Computed values

- B1 aluminum nitride, (110) surface plane, slab thickness = 5.7 Å: SevenNet-l3i5 (machine-learned potential) γ_surf 2.9 J/m^2
- face-centered cubic rhodium metal, (001) surface plane, slab thickness = 7.7 Å: MEAM (force field) γ_surf 2.9 J/m^2
- Ni2In3 (P-3m1), (0001) surface plane, slab thickness = 5.4 Å: DFT (r2SCAN) (remark: doubtful: it includes the strain energy of another functional's geometry) γ_surf 1.1 J/m^2
- Si2CGe (P3m1), (11-20) surface plane, slab thickness = 8.6 Å: DFT (PBE) (remark: doubtful: it includes the strain energy of another functional's geometry) γ_surf 0.0 J/m^2
- TiTaAl4 (Amm2), (010) surface plane, slab thickness = 7.9 Å: DFT (PBEsol) (remark: doubtful: it includes the strain energy of another functional's geometry) γ_surf 2.0 J/m^2
- HfMoN2 (P-6m2), (11-20) surface plane, slab thickness = 7.2 Å: DFT (PBEsol) γ_surf 1.4 J/m^2
- HfMoSi (Pnma), (100) surface plane, slab thickness = 10.4 Å: PET-OMAD-S (machine-learned potential) γ_surf 3.0 J/m^2
- monoclinic LiYO2 (P21/c), (010) surface, 12.2 Å film: SevenNet-0 (machine-learned potential) γ_surf 1.2 J/m^2
- TaNi3 (Pmmn), (100) surface, 8.5 Å film: EAM (force field) γ_surf 2.1 J/m^2
- InBAlAs3 (Imm2), (100) surface plane, slab thickness = 3.8 Å: DFT (PBEsol) γ_surf 0.6 J/m^2
- W (Im-3m), (110) surface, 11.2 Å film: PW91 (remark: doubtful: it includes the strain energy of another functional's geometry) γ_surf 3.2 J/m^2; vs expt.: W (Im-3m): mean surface energy = 2.9 J/m² (crystal-vapor)
- Li2CdZnP2 (R3m), (11-20) surface plane, slab thickness = 8.4 Å: DFT (PBEsol) (remark: doubtful: it includes the strain energy of another functional's geometry) γ_surf 0.6 J/m^2
- bismuth oxyselenide (Bi2O2Se) (I4/mmm), (101) surface plane, slab thickness = 7.4 Å: PET-OMAD-S (machine-learned potential) γ_surf 0.5 J/m^2
- Ti5NbN6 (C2/m), (100) surface, 4.5 Å film: PET-MAD-S 1.6 (machine-learned potential) γ_surf 3.1 J/m^2
- BN (F-43m), (110) surface, 12.8 Å film: DFT (PBE) γ_surf 2.8 J/m^2
- ordered Al0.5In0.5N (R-3m), (11-20) surface plane, slab thickness = 6.1 Å: DFT (LDA) γ_surf 2.0 J/m^2
- SrLa (P-6m2), (11-20) surface plane, slab thickness = 11.6 Å: optB88-vdW (remark: doubtful: it includes the strain energy of another functional's geometry) γ_surf 0.9 J/m^2
- In3P2As (I-4m2), (100) surface plane, slab thickness = 8.4 Å: PBE+D4 (remark: doubtful: it includes the strain energy of another functional's geometry) γ_surf 0.7 J/m^2
- HfTi2N3 (I4/mmm), (110) surface plane, slab thickness = 8.7 Å: DFT (PBEsol) γ_surf 1.6 J/m^2
- VNiP (F-43m), (110) surface plane, slab thickness = 9.5 Å: PET-OMat-S (machine-learned potential) γ_surf 1.2 J/m^2
- NbAs2 (I4/mmm), (110) surface, 7.2 Å film: PET-OMat-S (machine-learned potential) γ_surf 0.7 J/m^2
- Li2Au5 (C2/m), (110) surface plane, slab thickness = 8.0 Å: PET-MAD-S 1.6 (machine-learned potential) γ_surf 1.1 J/m^2
- MgZnSe2 (R3m), (11-20) surface, 8.2 Å film: PBE+D2 (remark: doubtful: it includes the strain energy of another functional's geometry) γ_surf 0.5 J/m^2
- CuZr2 (I4/mmm), (110) surface plane, slab thickness = 6.8 Å: MACE-MPA-0 (machine-learned potential) γ_surf 1.6 J/m^2
- ilmenite-type zinc metagermanate, (11-20) surface plane, slab thickness = 10.0 Å: rigid-ion Morse (force field) γ_surf 1.9 J/m^2
- wurtzite CdTe (P63mc), (10-10) surface, 4.0 Å film: MACE-MPA-0 (machine-learned potential) γ_surf 0.1 J/m^2
- Ga3NO3 (P6_3/m), (0001) surface plane, slab thickness = 4.7 Å: DFT (PBEsol) γ_surf 1.2 J/m^2
- rock-salt cesium iodide, (001) surface plane, slab thickness = 7.8 Å: DFT (LDA) γ_surf 0.1 J/m^2
- ordered Sc0.5In0.5N (P4/mmm), (110) surface plane, slab thickness = 9.0 Å: PET-OMAD-S+D3(BJ) (machine-learned potential) γ_surf 1.6 J/m^2
- ordered Zr0.5Ti0.5N (R-3m), (11-20) surface plane, slab thickness = 7.8 Å: DFT (PBEsol) γ_surf 2.9 J/m^2
- Nb (Im-3m), (110) surface, 11.5 Å film: DFT (PBE) (remark: doubtful: it includes the strain energy of another functional's geometry) γ_surf 2.1 J/m^2; vs expt.: Nb (Im-3m): mean surface energy = 2.1 J/m² (high temperature, printed temperature unit doubtful)
- AlB2-type titanium diboride, (11-20) surface plane, slab thickness = 9.1 Å: DFT (PBEsol) γ_surf 4.4 J/m^2